Computed values

M05 run on Al4InPSb4 in I-4, pressure: 0.5 GPa finished: calculated E_gap = 2.52 eV
DFT-PBEsol run on μ-Co6Nb7, under uniaxial strain of +1.5% in the [11-20] direction finished: D(E) averaged from about 0.4 eV below to about 0.4 eV above EF = 1.074 states/eV per atom, total energy per atom referenced to zero strain = 2.638 meV/atom, uniaxial stress (tension positive) = 4.523 GPa
HSE06+D3 run on SSeSi in Ima2 finished: calculated E_gap = 3.49 eV
PBEsol+D3(BJ) run on Mg4In2AsPN8 in Pm finished: calculated smallest direct gap = 1.740 eV